DFT results

We ran r2SCAN+D3(BJ) on HfTiZrS3Se3 (#146) and found that its mean atomic volume is 22.7 Å³ per atom.
We ran r²SCAN on Ag2MgI4 (#65) and found that its electron effective mass is 0.28 m_0.
We ran r²SCAN on Rb3K2LiSb2 (#166) and found that its compression modulus is 13 GPa.
When TaNbPd6 (P-6m2) is calculated with HSE, the calculated band gap Eg is 0.00 eV.
We ran r2SCAN+rVV10 on Na2IrF6 (#162) (+0.5% biaxial strain in the (0001) plane) and found that its magnetization M is 0.11 μ_B/atom.
We ran vdW-DF on LuCl3 (#59) and found that its mean atomic volume is 28.1 Å³ per atom.
We ran r2SCAN+rVV10 on KAs4N3O6 (#191) and found that its calculated Eg (direct) is 3.662 eV.
We ran sX-LDA on C2I4O2Pt2 (#15) (+1.6% biaxial strain in the (010) plane, other dimensions held) and found that its calculated band gap Eg is 2.10 eV.
We ran LDA on Hf2ZnAl (#123) and found that its mean density of states in a window of roughly ±0.2 eV centred on EF is 0.745 states/eV per atom, its average Fermi velocity is 3.819 10⁵ m/s and its ΔE relative to Pmmm is -8.66 meV atom⁻¹.
We ran GGA-PBEsol on Pb5C2Ge3 (#160) and found that its mean density of states in a window of roughly ±0.2 eV centred on EF is 0.239 states/eV per atom.
When La6BiSe8 (#225) is calculated with PBEsol+U+SOC, the mean density of states in a window of roughly ±0.4 eV centred on EF is 0.549 states/eV per atom.
When HgCd5Se3Te3 (#6) is calculated with r2SCAN-L, the calculated band gap Eg is 0.24 eV.